Calculations on Be₄Si₃CN₈ (No. 5) with SG4 yield a volume of 8 Å3/atom.
Calculations on a Re-on-Mn substitution in tetragonal Heusler MnRh₂Sb (1 out of 8) with r²SCAN yield a DOS near E_F (about ±0.4 eV) of 0.406 states/eV per atom, a spin polarization near the Fermi level of 19.82 %, a net spin magnetization integrated over the cell of 32.24 μB and a maximum local spin moment of 4.069 μB.
When bulk Y3Co (Pnma) is measured, the band gap is 0 eV (a metal, no gap). With r²SCAN, we obtain for Y₃Co(001) surface (No. 62) (12.3 Å thick film) a computed E_gap of 0.0 eV.
Calculations on a Sb-on-As substitution (next to 4 Ga) in InGa₂As₃ (No. 157) (1 out of 18) with r²SCAN yield a cell length a of 7.130 angstrom, a lattice parameter c of 6.786 angstrom, an average bond length at the dopant site (4 nearest neighbors) of 2.630 angstrom and a relative change in volume per atom of 1.322 %.